Computed values

PBE gives an O substitutional on H (next to 1 Si) in ZnSiH<sub>6</sub> (space group Imma) (1 in 24) a cell length a of 6.338 Å, a lattice parameter b of 6.403 Å, a c of 9.402 Å, an average distance from the dopant atom to the nearest neighboring atom of 1.631 Å and a relative change in volume per atom of -0.115 %. PW91 predicts that a two-dimensional (2D) nanosheet of Mo<sub>3</sub>Te<sub>5</sub>Se (remark: doubtful) has a valence band maximum below the vacuum level of 4.88 eV. PBEsol predicts that MnFeAl<sub>2</sub>Sn<sub>2</sub>(001) surface (space group P-4m2) (12.0 Å film) has a vacuum work function of 4.56 eV. r2SCAN predicts that B2 SrCd has a cell length a of 4.040 Å. As measured, it has a = 4.003 Å (cubic).